DFT results

Q: What does HSE06 give for interstitial F next to interstitial H in InGaZnO4 in P2/m (Ga and Zn ordered in rows, charge +1, spin 1/2, about C1 symmetry, nucleus: F with 2 Zn at 1.96 to 1.99 Å, 1 Ga at 2.02 Å and 1 H at 2.08 Å, part of the defect, 4.31 Å from the atom with the most spin) (remark: a lower, rearranged state exists; in a test radical the isotropic part was over 25% off the all-electron value)?
A: The principal fluorine-19 hyperfine coupling closest to zero is 4.23 MHz, the ¹⁹F hyperfine A-tensor eigenvalue with the second-largest absolute value is 4.66 MHz, the principal value of A(¹⁹F) with the largest magnitude is 86.5 MHz and the core-polarisation correction to a_iso(¹⁹F) is -17.6 MHz.

Task: estimate the HSE06 result for interstitial F next to interstitial F in alpha-quartz SiO2 in P3221 (charge -1, spin 1/2, about C1 symmetry, nucleus: F with 1 Si at 1.66 Å, part of the defect, 3.49 Å from the atom with the most spin) (remark: this charge is never the stable one; HSE06, which gave the structure, may spread the hole too far; in a test radical the isotropic part was over 25% off the all-electron value).
Answer: principal fluorine-19 hyperfine coupling closest to zero -17.1 MHz, ¹⁹F hyperfine A-tensor eigenvalue with the second-largest absolute value -20.2 MHz, principal value of A(¹⁹F) with the largest magnitude 41.8 MHz and core-polarisation correction to a_iso(¹⁹F) -13.6 MHz

Q: What does HSE06 give for F on O's site in HfO2 in Pca21 (charge 0, spin 1/2, on the O site with 3 Hf at a mean 2.10 Å, about C1 symmetry, nucleus: F with 3 Hf at 2.19 to 2.28 Å and 1 O at 2.49 Å, part of the defect, 2.19 Å from the atom with the most spin) (remark: this charge is never the stable one; the electron may be partly the host's own; in a test radical the isotropic part was over 25% off the all-electron value)?
A: The principal fluorine-19 hyperfine coupling closest to zero is 2.28 MHz, the ¹⁹F hyperfine A-tensor eigenvalue with the second-largest absolute value is -6.94 MHz, the principal value of A(¹⁹F) with the largest magnitude is -8.21 MHz and the core-polarisation correction to a_iso(¹⁹F) is 0.04 MHz.

Task: estimate the HSE06 result for the F–O complex (F_i–O_C) in 4H-carborundum (4H polytype, charge 0, spin 1/2, on the quasi-cubic site of C, about Cs symmetry, nucleus: F with 2 Si at 1.67 to 1.98 Å, part of the defect, 1.98 Å from the atom with the most spin) (remark: in a test radical the isotropic part was over 25% off the all-electron value).
Answer: principal fluorine-19 hyperfine coupling closest to zero 484 MHz, ¹⁹F hyperfine A-tensor eigenvalue with the second-largest absolute value 485 MHz, principal value of A(¹⁹F) with the largest magnitude 510 MHz and core-polarisation correction to a_iso(¹⁹F) 5.62 MHz

Q: What does HSE06 give for As-site F (F_As) in zinc-blende gallium(III) arsenide (charge +1, spin 1/2, about Cs symmetry, nucleus: F with 2 Ga at 2.04 to 2.05 Å, part of the defect, 3.13 Å from the atom with the most spin) (remark: this charge is never the stable one; in a test radical the isotropic part was over 25% off the all-electron value)?
A: The principal fluorine-19 hyperfine coupling closest to zero is 460 MHz, the ¹⁹F hyperfine A-tensor eigenvalue with the second-largest absolute value is 464 MHz, the principal value of A(¹⁹F) with the largest magnitude is 539 MHz and the core-polarisation correction to a_iso(¹⁹F) is -5.75 MHz.

Task: estimate the HSE06 result for the F–F complex (F_i–F_i) in c-indium sesquioxide (charge -1, spin 1/2, about C1 symmetry, nucleus: F with 3 In at 2.19 to 2.26 Å and 3 O at 2.45 to 2.48 Å, part of the defect, 5.3 Å from the atom with the most spin) (remark: in a test radical the isotropic part was over 25% off the all-electron value).
Answer: principal fluorine-19 hyperfine coupling closest to zero -1.38 MHz, ¹⁹F hyperfine A-tensor eigenvalue with the second-largest absolute value -1.48 MHz, principal value of A(¹⁹F) with the largest magnitude 2.99 MHz and core-polarisation correction to a_iso(¹⁹F) -0.76 MHz

Q: What does HSE06 give for the H–F complex (H_i–F_O) in α-aluminium oxide (charge -1, spin 1/2, about C1 symmetry, nucleus: F with 2 Al at 1.82 to 1.95 Å and 1 H at 2.00 Å, part of the defect, 2.87 Å from the atom with the most spin) (remark: this charge is never the stable one; in a test radical the isotropic part was over 25% off the all-electron value)?
A: The principal fluorine-19 hyperfine coupling closest to zero is 237 MHz, the ¹⁹F hyperfine A-tensor eigenvalue with the second-largest absolute value is 243 MHz, the principal value of A(¹⁹F) with the largest magnitude is 504 MHz and the core-polarisation correction to a_iso(¹⁹F) is -53.3 MHz.